{"compound": "UAgRbS3", "space_group": "Cmcm", "system": "(010) slab, top layer Rb, then 2 S", "method": "r²SCAN+rVV10", "specific surface energy [J/m2]": 0.46}
{"compound": "MgBaGe", "space_group": "P4/nmm", "system": "(100) slab, top layer MgBaGe, then MgBaGe", "method": "DFT (r2SCAN)", "specific surface energy [J/m2]": 0.81}
{"compound": "TlSe-type GaInSe2", "system": "(321) slab, top layer Se, then InGa", "method": "r²SCAN+rVV10", "specific surface energy [J/m2]": 0.37}
{"compound": "ScMgAu2Si2", "space_group": "P-6m2", "system": "(0001) surface, ending in half a plane of Mg over Au", "method": "DFT (r2SCAN)", "specific surface energy [J/m2]": 1.15}
{"compound": "L21 AlHfCo2", "system": "(110) slab, top layer AlHfCo2, then AlHfCo2", "method": "DFT (r2SCAN)", "specific surface energy [J/m2]": 2.37}
{"compound": "MoSc3O6", "space_group": "R-3", "system": "(10-11) slab, top layer half a layer of Mo, then O", "method": "r²SCAN+U", "specific surface energy [J/m2]": 2.04}
{"compound": "B-vanadia", "system": "(100) slab, top layer O, then V", "method": "DFT (r2SCAN)", "specific surface energy [J/m2]": 0.35}
{"compound": "Al2Zn2Sm", "space_group": "I4/mmm", "system": "(101) slab, top layer Zn, then Al", "method": "DFT (r2SCAN)", "specific surface energy [J/m2]": 1.50}
{"compound": "Sc2SeS2", "space_group": "Immm", "system": "(103) slab, top layer S, then Sc2Se", "method": "DFT (r2SCAN)", "specific surface energy [J/m2]": 0.57}
{"compound": "Ag2MgGeS4", "space_group": "Pmn21", "system": "(120) surface, ending in AgS over Mg, S and S", "method": "DFT (r2SCAN)", "specific surface energy [J/m2]": 0.29}
{"compound": "Co2NbSn", "space_group": "Fm-3m", "system": "(100) surface, ending in half a plane of Co over NbSn", "method": "DFT (r2SCAN)", "specific surface energy [J/m2]": 2.14}
{"compound": "Cu2MgY", "space_group": "P63/mmc", "system": "(10-10) slab, top layer half a layer of Mg, then YCu2", "method": "DFT (r2SCAN)", "specific surface energy [J/m2]": 1.26}